We ran r2SCAN+rVV10 on GaN (wurtzite), Sc content 25% of cation sites ((0001) film with εxx = εyy = +1% in the film plane, one Ga36Sc12N48 SQS supercell, all dipoles reversed together via the layered hexagonal structure) and found that its V‡ per cation site is 22.63 Å3, its axial ratio c/a at the transition state is 1.455 and its calculated E_gap (at the transition state) is 2.32 eV.
When polar o-HfO2 with 6.25% of the cations replaced by Si (in-plane lattice fixed to the polar phase's (111) plane at -2% biaxial strain, most stable orientation of this phase, one Hf30Si2O64 special quasirandom structure) is calculated with r2SCAN+rVV10, the cell volume divided by the number of cation sites is 32.32 Å3 and the average in-plane stress (positive = tensile, negative = compressive) is -7.7 GPa.
We ran r2SCAN+rVV10 on polar orthorhombic (Pca21) ZrO2 ((111) film, biaxial in-plane strain of 0%) and found that its cell volume divided by the number of cation sites is 33.89 Å3, its mean polar shift of the anions from ideal fluorite positions is 0.289 Å and its average in-plane stress (positive = tensile, negative = compressive) is 0.0 GPa.
When scandium-doped ZrO2, antipolar orthorhombic phase (Pbca), 6.25% of cation sites doped, 1.56% of oxygen sites vacant as compensation (in-plane lattice fixed to the polar phase's (111) plane at +2% biaxial strain, most stable orientation of this phase, one Zr30Sc2O63 special quasirandom structure) is calculated with r2SCAN+rVV10, the cell volume divided by the number of cation sites is 34.50 Å3 and the average in-plane stress (positive = tensile, negative = compressive) is 7.3 GPa.
When antipolar o-Hf0.5Zr0.5O2 (Pbca) with Ge substituted at 9.38% of the cation sites (fully relaxed, single Zr15Hf14Ge3O64 SQS) is calculated with r2SCAN+rVV10, the cell volume divided by the number of cation sites is 32.85 Å3.
We ran r2SCAN+rVV10 on polar o-ZrO2 with 6.25% of the cations replaced by Ti (ε = -1% (biaxial), (001) film, Zr30Ti2O64 SQS supercell, uniform P reversal, oxygen moving across the cation planes via a Pbcm structure) and found that its V‡ per cation site is 32.59 Å3 and its calculated E_gap (at the transition state) is 3.56 eV.
When wurtzite GaN with In on 8.33% of the cation sites ((0001) film at +2% biaxial strain, one quasi-random Ga44In4N48 cell) is calculated with r2SCAN+rVV10, the cell volume divided by the number of cation sites is 23.92 Å3, the c/a ratio is 1.579, the average internal parameter u is 0.3821 and the average in-plane stress (positive = tensile, negative = compressive) is 8.0 GPa.
We ran r2SCAN+rVV10 on zinc blende GaN doped with 16.7% La on the cation sites (fully relaxed, single Ga40La8N48 SQS) and found that its cell volume divided by the number of cation sites is 25.29 Å3.